Computed values

rVV10 gives C$_{14}$H$_4$Br$_6$N$_4$ in P$\bar{1}$, triclinic a bulk modulus B of 17 GPa.

PET-MAD-S 1.6 (machine-learned potential) gives LaGe in Cmcm, orthorhombic a bulk modulus B of 57 GPa.

PET-OMat-S (machine-learned potential) predicts that Au$_3$SiTe$_4$ in I$\bar{4}$2m, tetragonal has a bulk modulus B of 52 GPa.

GGA-PBEsol predicts that ordered Sr$_{0.5}$Ca$_{0.5}$S$_2$ in P4/nbm, tetragonal has a bulk modulus B of 58 GPa.